Calculated properties

r2SCAN predicts that ZrSi2O6 (space group No. 15) has an electron DOS effective mass of 16 mₑ, a N_C (300 K) of 1.6e+21 cm⁻³, a splitting between the lowest and second-lowest conduction bands of 0.00 eV, a hole eff. mass of 4.0 mₑ, a DOS effective mass m*_DOS (holes) of 7.5 mₑ and a valence band effective density of states N_v at room temperature of 5.1e+20 cm⁻³.
r2SCAN gives CsRhH4 (space group No. 15) an electron DOS effective mass of 1.2 mₑ, a N_C (300 K) of 3.5e+19 cm⁻³, a splitting between the lowest and second-lowest conduction bands of 0.67 eV, a hole eff. mass of 1.7 mₑ, a DOS effective mass m*_DOS (holes) of 12 mₑ and a valence band effective density of states N_v at room temperature of 1e+21 cm⁻³.
r2SCAN+rVV10 gives C22H18CuN10O14S4 (space group No. 2) an electron DOS effective mass of 10 mₑ, a N_C (300 K) of 8.4e+20 cm⁻³, a separation between the lowest conduction band and the next one of the same spin of 0.22 eV, an absolute energy difference between the majority- and minority-spin conduction band edges of 0.24 eV, a hole eff. mass of 22 mₑ and a DOS effective mass m*_DOS (holes) of 10 mₑ.
r2SCAN+rVV10 gives Sr(SeH)I (space group No. 186) an electron DOS effective mass of 1.4 mₑ, a N_C (300 K) of 4.1e+19 cm⁻³, a splitting between the lowest and second-lowest conduction bands of 0.90 eV, a hole eff. mass of 2.3 mₑ, a DOS effective mass m*_DOS (holes) of 8.6 mₑ and a valence band effective density of states N_v at room temperature of 6.4e+20 cm⁻³.
r2SCAN predicts that Rb3TaH8 (space group No. 15) has an electron DOS effective mass of 1.0 mₑ, a N_C (300 K) of 2.5e+19 cm⁻³, a splitting between the lowest and second-lowest conduction bands of 0.35 eV, a hole eff. mass of 11 mₑ, a DOS effective mass m*_DOS (holes) of 8.7 mₑ and a valence band effective density of states N_v at room temperature of 6.5e+20 cm⁻³.
r2SCAN predicts that ordered Ta0.5Nb0.5FeSb (space group No. 6) has an electron DOS effective mass of 0.44 mₑ, a N_C (300 K) of 7.2e+18 cm⁻³, a splitting between the lowest and second-lowest conduction bands of 0.07 eV, a hole eff. mass of 1.0 mₑ, a DOS effective mass m*_DOS (holes) of 3.2 mₑ and a valence band effective density of states N_v at room temperature of 1.4e+20 cm⁻³.
r2SCAN gives RbRh3S5 (space group No. 12) an electron DOS effective mass of 3.1 mₑ, a N_C (300 K) of 1.4e+20 cm⁻³, a splitting between the lowest and second-lowest conduction bands of 0.12 eV, a hole eff. mass of 2.5 mₑ, a DOS effective mass m*_DOS (holes) of 4.5 mₑ and a valence band effective density of states N_v at room temperature of 2.4e+20 cm⁻³.
r2SCAN+rVV10 predicts that Tl2CuCdBr6 (space group No. 87) has an electron DOS effective mass of 4.2 mₑ, a N_C (300 K) of 2.2e+20 cm⁻³, a separation between the lowest conduction band and the next one of the same spin of 2.48 eV, a hole eff. mass of 2.2 mₑ, a DOS effective mass m*_DOS (holes) of 4.1 mₑ and a valence band effective density of states N_v at room temperature of 2e+20 cm⁻³.
r2SCAN gives La5GdN6 (space group P1) an electron DOS effective mass of 1.5 mₑ, a N_C (300 K) of 4.4e+19 cm⁻³, a separation between the lowest conduction band and the next one of the same spin of 0.36 eV, an absolute energy difference between the majority- and minority-spin conduction band edges of 0.02 eV, a hole eff. mass of 0.74 mₑ and a DOS effective mass m*_DOS (holes) of 0.92 mₑ.
r2SCAN+U predicts that K2UI2Cl4 (space group C2/m) has an electron DOS effective mass of 16 mₑ, a N_C (300 K) of 1.6e+21 cm⁻³, a separation between the lowest conduction band and the next one of the same spin of 0.35 eV, an absolute energy difference between the majority- and minority-spin conduction band edges of 0.98 eV, a hole eff. mass of 3.2 mₑ and a DOS effective mass m*_DOS (holes) of 1.8 mₑ.
r2SCAN+U gives Ce2Th3O9 (space group No. 119) an electron DOS effective mass of 1.2 mₑ, a N_C (300 K) of 3.3e+19 cm⁻³, a separation between the lowest conduction band and the next one of the same spin of 0.97 eV, an absolute energy difference between the majority- and minority-spin conduction band edges of 0.16 eV, a DOS effective mass m*_DOS (holes) of 20 mₑ and a valence band effective density of states N_v at room temperature of 2.3e+21 cm⁻³.
r2SCAN gives BaLaTcN4 (space group P21/m) an electron DOS effective mass of 2.5 mₑ, a N_C (300 K) of 9.6e+19 cm⁻³, a splitting between the lowest and second-lowest conduction bands of 0.33 eV, a hole eff. mass of 6.5 mₑ, a DOS effective mass m*_DOS (holes) of 7.6 mₑ and a valence band effective density of states N_v at room temperature of 5.2e+20 cm⁻³.
r2SCAN+rVV10 predicts that Cs2CoRhS4 (space group Fddd) has an electron DOS effective mass of 8.6 mₑ, a N_C (300 K) of 6.4e+20 cm⁻³, a separation between the lowest conduction band and the next one of the same spin of 0.00 eV, a hole eff. mass of 1.2 mₑ, a DOS effective mass m*_DOS (holes) of 3.5 mₑ and a valence band effective density of states N_v at room temperature of 1.7e+20 cm⁻³.
r2SCAN+rVV10 gives Rb3SiTe3 (space group No. 12) an electron DOS effective mass of 0.94 mₑ, a N_C (300 K) of 2.3e+19 cm⁻³, a splitting between the lowest and second-lowest conduction bands of 0.57 eV, a hole eff. mass of 1.1 mₑ, a DOS effective mass m*_DOS (holes) of 1.1 mₑ and a valence band effective density of states N_v at room temperature of 2.9e+19 cm⁻³.
r2SCAN predicts that Sr2ScF7 (space group No. 14) has an electron DOS effective mass of 29 mₑ, a N_C (300 K) of 3.9e+21 cm⁻³, a splitting between the lowest and second-lowest conduction bands of 0.00 eV, a DOS effective mass m*_DOS (holes) of 30 mₑ, a valence band effective density of states N_v at room temperature of 4.1e+21 cm⁻³ and a splitting of the top two valence bands of 0.00 eV.
r2SCAN gives LiYAuAl (space group No. 216) an electron DOS effective mass of 1.8 mₑ, a N_C (300 K) of 6.3e+19 cm⁻³, a splitting between the lowest and second-lowest conduction bands of 2.08 eV, a hole eff. mass of 0.34 mₑ, a DOS effective mass m*_DOS (holes) of 1.9 mₑ and a valence band effective density of states N_v at room temperature of 6.4e+19 cm⁻³.